Simulation summary

## Sn2Ca5As6 in Pbam, orthorhombic, Co-for-Sn substitution (Co_Sn)
r2SCAN+rVV10 with HSE06 band edges results
(1−/0) level relative to the valence band maximum: 0.20 eV
(1−/0) level's depth below the conduction band minimum: 0.60 eV
(2−/1−) level relative to the valence band maximum: 0.44 eV
(2−/1−) level's depth below the conduction band minimum: 0.36 eV